B19 NbPt
functional: PBEsol+DMFT
largest lasting moment of a d shell in the paramagnet: 0.159 μB
largest instantaneous moment of a d shell: 1.743 μB
mass enhancement of the quasiparticles: 1.128

tetragonal intermetallic Co4Ni3 (#139)
functional: DFT-r2SCAN
bulk modulus: 216 GPa